Simulation summary

Within PBE+D3(BJ), VTiI6 (P-31m) (ε = +1% along [0001], all other strain components zero) is found to have a density of states N(E) averaged over approximately EF ± 0.2 eV of 0.531 states/eV per atom, a degree of spin polarisation around EF of 52.68 %, a maximum local spin moment of 2.145 Bohr magnetons, an E_strain of 0.491 meV per atom and a stress along the uniaxial loading direction (positive for tension) of 0.483 GPa.
Ru3CN2 (Amm2) (in the Ta3CN2 lattice) was studied in PBEsol, where its density of states N(E) averaged over approximately EF ± 0.2 eV equals 0.735 states/eV per atom.
Within revPBE, TiAl (titanium aluminide) (R-3m) is found to have a density of states N(E) averaged over approximately EF ± 0.2 eV of 1.139 states/eV per atom and a mean Fermi velocity ⟨vF⟩ of 2.802 10⁵ m/s.
TaSi3C4 (Cm) (in the GeSi3C4 lattice) was studied in r²SCAN, where its density of states N(E) averaged over approximately EF ± 0.2 eV equals 0.299 states/eV per atom.
Within PBEsol, a freestanding sheet of MgCuAsBr is found to have a density of states N(E) averaged over approximately EF ± 0.2 eV of 0.231 states/eV per atom.
Within r2SCAN+rVV10, TiTaS3Te (P3m1) (external pressure of 0.5 GPa) is found to have a density of states N(E) averaged over approximately EF ± 0.2 eV of 0.488 states/eV per atom.
Within optB88-vdW, Rh2LiAs (Fm-3m) (external pressure of 3 GPa) is found to have a density of states N(E) averaged over approximately EF ± 0.2 eV of 0.592 states/eV per atom and a mean Fermi velocity ⟨vF⟩ of 2.643 10⁵ m/s.
Within PBE, Al4Pd4ZrSr (P4mm) is found to have a density of states N(E) averaged over approximately EF ± 0.2 eV of 0.630 states/eV per atom.
Within PBE+D3(BJ), AuGaSTe (R3m) is found to have a density of states N(E) averaged over approximately EF ± 0.2 eV of 0.119 states/eV per atom.
Within PBEsol, NiPdCoFe3 (Amm2) (-1.5% [001] uniaxial strain) is found to have a density of states N(E) averaged over approximately EF ± 0.2 eV of 0.865 states/eV per atom, a degree of spin polarisation around EF of -50.35 %, a maximum local spin moment of 2.765 Bohr magnetons, an E_strain of 0.898 meV per atom and a stress along the uniaxial loading direction (positive for tension) of -1.637 GPa.
Within vdW-DF, TiHfC (R3m) is found to have a density of states N(E) averaged over approximately EF ± 0.2 eV of 0.626 states/eV per atom and a mean Fermi velocity ⟨vF⟩ of 3.085 10⁵ m/s.
Within AM05, Cr2CN (R-3m) (spins ferromagnetic) is found to have a density of states N(E) averaged over approximately EF ± 0.2 eV of 0.706 states/eV per atom, a mean Fermi velocity ⟨vF⟩ of 2.627 10⁵ m/s, a degree of spin polarisation around EF of 35.08 % and a maximum local spin moment of 1.567 Bohr magnetons.